Computed values

Compound & Symmetry & System & Functional & Result \\
\hline
Ti2GaN & - & (11-20) film, about 9 Å thick (on the ordered crystal's own axes) & DFT-r2SCAN & WF 3.23 eV \\
Sn2Ge13Si & Cm & neutral Ge interstitial, 32-atom cell & HSEsol & density of states within about 0.4 eV of the Fermi energy 0.083 states/eV per atom \\
RbSe & P-62m & - & vdW-DF2 & atomic volume 41.8 Å^3/atom \\
Zr2CuP & Amm2 & Mn substituting for Cu, 1 in 7 & DFT-r2SCAN & substitutional energy 0.74 eV \\